First-principles data

Task: estimate the r2SCAN+rVV10 result for NaVF3 (Pnma).
Answer: theoretical density 3.65 g/cm³, formation energy with respect to competing phases -9 meV/atom and cohesive energy 4.80 eV/atom